Simulation summary

Q: What does PBEsol give for Ru on Si's site in 4H-SiC [P63mc] (4H polytype, hexagonal (h) Si site, charge +1, 1 unpaired electron) (remark: rough, as its electronic state depends on the k-points)?
A: The d(Ru–C) for the 3 closest C atoms is 1.95 Å and the Ru–C distance (4th nearest C atom) is 1.97 Å.